r²SCAN predicts that Au (fcc) sigma-7 (321)[-111] symmetric tilt grain boundary with Tl solute (on an Au site at a distance of 3.7 Å from the grain boundary plane, 1 solute atom per 0.95 nm² of boundary) (remark: this method missed its lab check) has a segregation energy from substitutional solution in bulk gold (negative when the solute is bound) of -0.15 eV.